Computed values

crystal	symmetry	case	theory	remark	result
HgGeSe	Pmn21, no. 31	holes	HSE06 + spin-orbit coupling	-	maximum power factor per unit relaxation time (PF/τ) at 300 K 14 ×10¹⁰ W/(m K² s); maximum power factor per unit relaxation time (PF/τ) at 600 K 36 ×10¹⁰ W/(m K² s); maximum power factor per unit relaxation time (PF/τ) at 900 K 64 ×10¹⁰ W/(m K² s)
Sr3AlN3	P63/m, no. 176	-	DFT (r2SCAN)	-	rms atomic displacement of strontium per Cartesian direction at 0 K 0.041 Å; rms atomic displacement of aluminum per Cartesian direction at 0 K 0.047 Å; rms atomic displacement of nitrogen per Cartesian direction at 0 K 0.061 Å
HgSnSe	P3m1, no. 156	holes	HSE06 + spin-orbit coupling	-	Seebeck coefficient α for a doping density of 1e+18/cm³ at 900 K -34 uV/K; Seebeck coefficient α for a doping density of 1e+19/cm³ at 900 K -33 uV/K; Seebeck coefficient α for a doping density of 1e+20/cm³ at 900 K -20 uV/K; Seebeck coefficient α for a doping density of 1e+21/cm³ at 900 K 53 uV/K
TlAgTeO3	Iba2	Te 3d core level, reference: NiTe2, in space group 164	DFT (r2SCAN)	-	VBM-referenced binding energy (BE) 574.64 eV; ΔBE 2.02 eV; initial-state component of the XPS chemical shift 0.17 eV; screening contribution to the core-level shift 1.84 eV
Mg3BiSb	P-1, no. 2	-	hybrid DFT (HSE06)	-	electronic dielectric constant 9.49; real part of the refractive index 3.08; birefringence 0.014; reflectance in the transparent region below the gap 0.260; clamped-ion polarisability 26.6 Å³ per formula unit
CaF2-type uranium dinitride	-	holes	HSE06 + spin-orbit coupling	-	Seebeck coefficient α for a doping density of 1e+18/cm³ at 600 K 787 uV/K; Seebeck coefficient α for a doping density of 1e+19/cm³ at 600 K 588 uV/K; Seebeck coefficient α for a doping density of 1e+20/cm³ at 600 K 391 uV/K; Seebeck coefficient α for a doping density of 1e+21/cm³ at 600 K 202 uV/K
aluminium sulfide	R-3c, no. 167	n-type carriers	HSE06 + spin-orbit coupling	-	Seebeck coefficient α for a doping density of 1e+18/cm³ at 900 K -605 uV/K; Seebeck coefficient α for a doping density of 1e+19/cm³ at 900 K -408 uV/K; Seebeck coefficient α for a doping density of 1e+20/cm³ at 900 K -219 uV/K; Seebeck coefficient α for a doping density of 1e+21/cm³ at 900 K -104 uV/K
ZnBeS2	R3m, no. 160	-	DFT (r2SCAN)	-	maximum Pockels coefficient r_max 1.08 pm/V; maximum n³r 13.0 pm/V; max. EO figure of merit n³r/ε_r (ε_r parallel to the field) 1.68 pm/V
ZnMn3F8	C222, no. 21	300 K	r2SCAN+U	-	intragrain lattice thermal conductivity along a for a grain size of 100 nm 2.6 W/m-K; intragrain lattice thermal conductivity along b for a grain size of 100 nm 2.8 W/m-K; κ_L along c in a single 100 nm grain 2.4 W/m-K
GeSiO4	P3121, no. 152	n-type carriers	r2SCAN + spin-orbit coupling	-	Seebeck coefficient α for a doping density of 1e+18/cm³ at 900 K -544 uV/K; Seebeck coefficient α for a doping density of 1e+19/cm³ at 900 K -348 uV/K; Seebeck coefficient α for a doping density of 1e+20/cm³ at 900 K -164 uV/K
calcium pyrovanadate	C2/m, no. 12	n-type carriers	HSE06 + spin-orbit coupling	-	Seebeck coefficient α for a doping density of 1e+18/cm³ at 600 K -769 uV/K; Seebeck coefficient α for a doping density of 1e+19/cm³ at 600 K -570 uV/K; Seebeck coefficient α for a doping density of 1e+20/cm³ at 600 K -373 uV/K; Seebeck coefficient α for a doping density of 1e+21/cm³ at 600 K -184 uV/K
ScInS2	R-3m, no. 166	-	DFT (r2SCAN)	-	electronic dielectric constant 9.53; ionic dielectric constant 59.8; real part of the refractive index 3.09; birefringence 0.198; reflectance in the transparent region below the gap 0.261; clamped-ion polarisability 16.0 Å³ per formula unit
YAgTe2	P-421m, no. 113	-	r2SCAN+rVV10 and r2SCAN	-	phonon frequency ω of the mode with the highest Raman intensity 149 1/cm; strongest Raman peak area as % of total spectral area 44; scattering efficiency of the most intense Raman band 2300 ×10⁻⁹ per cm per sr; spectrally integrated Raman efficiency (all bands) 5100 ×10⁻⁹ per cm per sr; orientationally averaged clamped-ion permittivity 9.74
Ta2CrB2	P4/mbm	-	PBEsol + spin-orbit coupling	-	resistivity ρ at 300 K 29.0 uOhm cm
Mg2InCr3S8	R-3m, no. 166	-	hybrid DFT (HSE06)	-	electronic dielectric constant 6.29; real part of the refractive index 2.51; birefringence 0.097; reflectance in the transparent region below the gap 0.185; clamped-ion polarisability 42.1 Å³ per formula unit
BaEr2NiO5	Immm, no. 71	-	r2SCAN+U	-	average on-site harmonic force constant for barium 91 N/m; average on-site harmonic force constant for erbium 249 N/m; average on-site harmonic force constant for nickel 266 N/m; average on-site harmonic force constant for oxygen 162 N/m
B2SO6	Ibam, no. 72	300 K	DFT (r2SCAN)	-	intragrain lattice thermal conductivity along a for a grain size of 100 nm 6.0 W/m-K; intragrain lattice thermal conductivity along b for a grain size of 100 nm 5.9 W/m-K; κ_L along c in a single 100 nm grain 8.4 W/m-K
Na3B3O4(OH)4	Cc, no. 9	n-type carriers	HSE06 + spin-orbit coupling	-	Seebeck coefficient α for a doping density of 1e+18/cm³ at 900 K -560 uV/K; Seebeck coefficient α for a doping density of 1e+19/cm³ at 900 K -363 uV/K; Seebeck coefficient α for a doping density of 1e+20/cm³ at 900 K -177 uV/K
Ba3Ag2Te4	C2/m	-	r2SCAN+rVV10 and r2SCAN	-	conduction-band Fröhlich electron–phonon coupling constant 1.62; E_b (electron polaron) 26 meV; electron polaron mass 0.74 m_e; valence-band Fröhlich constant 1.66; hole polaron binding energy 27 meV; m* (hole polaron) 0.79 m_e
norsethite barium magnesium carbonate	R-3c, no. 167	-	DFT (r2SCAN)	-	specific heat c_v at 298 K 0.562 J/g·K
Rb2Te5	C2/m, no. 12	-	HSE06 + spin-orbit coupling	-	Seebeck coefficient S of the undoped material at 600 K -261 uV/K; Seebeck coefficient S of the undoped material at 900 K -232 uV/K
cobalt oxyhydroxide	R-3m, no. 166	holes	r2SCAN+U + spin-orbit coupling	-	Seebeck coefficient α for a doping density of 1e+18/cm³ at 300 K 751 uV/K; Seebeck coefficient α for a doping density of 1e+19/cm³ at 300 K 553 uV/K; Seebeck coefficient α for a doping density of 1e+20/cm³ at 300 K 355 uV/K; Seebeck coefficient α for a doping density of 1e+21/cm³ at 300 K 158 uV/K
SrB2Se6	Cmc21, no. 36	-	DFT (r2SCAN)	-	B rms vibrational amplitude per axis at 0 K 6.1 pm; B rms vibrational amplitude per axis at 300 K 12.7 pm; Se rms vibrational amplitude per axis at 0 K 4.7 pm; Se rms vibrational amplitude per axis at 300 K 13.5 pm; Sr rms vibrational amplitude per axis at 0 K 5.3 pm; Sr rms vibrational amplitude per axis at 300 K 16.0 pm
Sr2AlO3F	P4/nmm, no. 129	n-type carriers	HSE06 + spin-orbit coupling	-	maximum power factor per unit relaxation time (PF/τ) for Seebeck magnitudes ≥ 100 μV/K at 600 K 7.5 ×10¹⁰ W/(m K² s); maximum power factor per unit relaxation time (PF/τ) for Seebeck magnitudes ≥ 100 μV/K at 900 K 15 ×10¹⁰ W/(m K² s)
TiSn(PO4)2	P21/m, no. 11	-	DFT (r2SCAN)	-	average on-site harmonic force constant for titanium 382 N/m; average on-site harmonic force constant for tin 144 N/m; average on-site harmonic force constant for phosphorus 963 N/m; average on-site harmonic force constant for oxygen 336 N/m
Zn2Sn2Sb3As	C2, no. 5	300 K	r2SCAN+rVV10	-	intragrain lattice thermal conductivity along a for a grain size of 100 nm 4.4 W/m-K; intragrain lattice thermal conductivity along b for a grain size of 100 nm 4.5 W/m-K; κ_L along c in a single 100 nm grain 4.6 W/m-K
La2OSe2	Pnma, no. 62	-	r2SCAN+rVV10	-	average frequency weighted by the La partial VDOS 119 1/cm; average frequency weighted by the O partial VDOS 339 1/cm; average frequency weighted by the Se partial VDOS 129 1/cm
rhombohedral lanthanum nickel manganite	-	-	PBEsol+U	without LO-TO splitting	highest Γ-point phonon frequency 655 1/cm
CuAuAl2Te4	I-4, no. 82	-	r2SCAN + spin-orbit coupling	-	intrinsic S at T = 600 K (DOS scattering model) -968 uV/K; intrinsic S at T = 900 K (DOS scattering model) -643 uV/K
wurtzite ZnTe	P63mc	-	DFT (r2SCAN)	-	temperature derivative of the conduction band minimum energy at 300 K without thermal expansion -0.20 meV/K; zero-point shift ΔE_CBM excluding lattice expansion -17 meV; phonon-induced CBM shift at T = 300 K in a fixed cell -67 meV
CsSbS2	P21/c, no. 14	holes	r2SCAN + spin-orbit coupling	-	Seebeck coefficient α for a doping density of 1e+18/cm³ at 900 K 793 uV/K; Seebeck coefficient α for a doping density of 1e+19/cm³ at 900 K 594 uV/K; Seebeck coefficient α for a doping density of 1e+20/cm³ at 900 K 396 uV/K; Seebeck coefficient α for a doping density of 1e+21/cm³ at 900 K 195 uV/K
β-MgCl2	P-3m1	at 600 K	r2SCAN+rVV10	-	phonon thermal conductivity (κ_ph) 3.5 W/m-K; lattice contribution to thermal conductivity in the isotopically pure limit 3.5 W/m-K; phonon thermal conductivity for a grain size of 100 nm 3.0 W/m-K; lattice thermal diffusivity (D_lat) 1.9 mm²/s; volumetric specific heat at constant volume 1.83 MJ/(m³ K); heat-capacity-weighted phonon–phonon linewidth in per cent of frequency 5.2